DFT results

DFT (r2SCAN) predicts that ZrPtCuSn intermetallic [F-43m] has a calculated band gap of 0.00 eV.

DFT (r2SCAN) gives PtAgIn6 intermetallic [P-6m2] (remark: doubtful: it relaxed to a cell whose proportions differ from the given one's by over 8%) a ΔE_f of -0.02 eV/atom.